{"formula": "PuBaLiO5", "sg": "C2/c", "xc": "r2SCAN+U", "magnitude of the spin contribution to the plutonium magnetic moment in the presence of SOC [μB]": 1.04}
{"formula": "Ca2PtZn", "sg": "P21/m", "xc": "r2SCAN", "incompressibility [GPa]": 49}